Calculated properties

BaO6Sc2Sr2(101) surface (I4/mmm, no. 139), slab thickness = 12.0 Å; rigid-ion Morse (force field); surface energy γ 0.71 J m-2
Bi2Rh2Y(010) surface (Pmmn, no. 59), slab thickness = 7.1 Å; rev-vdW-DF2 (remark: doubtful: it includes the strain energy of another functional's geometry); surface energy γ 0.94 J m-2
C2GaSnZr4(11-20) surface (P-6m2, no. 187), slab thickness = 6.6 Å; r2SCAN; surface energy γ 1.99 J m-2
CoGaGeRu(110) surface (F-43m, no. 216), slab thickness = 10.4 Å; HSEsol (remark: doubtful: it includes the strain energy of another functional's geometry); surface energy γ 1.55 J m-2
A15 iron(001) surface (Pm-3n, no. 223), slab thickness = 9.4 Å; EAM (force field); surface energy γ 2.17 J m-2 [experiment: Fe (phase not stated): mean surface energy = 2.1 J/m² (generally measured just below melting point)]
BiInS2(100) surface (P21/m, no. 11), slab thickness = 12.5 Å; rev-vdW-DF2 (remark: doubtful: it includes the strain energy of another functional's geometry); surface energy γ 0.36 J m-2
TaNb2Mo3 (Pmma), (100) surface, 9.1 Å film; PBEsol; surface energy γ 2.74 J m-2
CoMg4(001) surface (C2/c, no. 15), slab thickness = 7.8 Å; HSE06 (remark: doubtful: it includes the strain energy of another functional's geometry); surface energy γ 0.84 J m-2
MnCo4Ni4 (I4/mmm), (100) surface, 7.4 Å film; PET-OMat-S (machine-learned potential); surface energy γ 2.44 J m-2
Ir4PdSc5(110) surface (P4/mmm, no. 123), slab thickness = 4.5 Å; HSE06 (remark: doubtful: it includes the strain energy of another functional's geometry); surface energy γ 1.77 J m-2
CePtSi(100) surface (I41md, no. 109), slab thickness = 10.2 Å; r2SCAN; surface energy γ 1.56 J m-2
CoCu2Ni3(110) surface (P4mm, no. 99), slab thickness = 7.0 Å; LDA (remark: doubtful: it includes the strain energy of another functional's geometry); surface energy γ 2.92 J m-2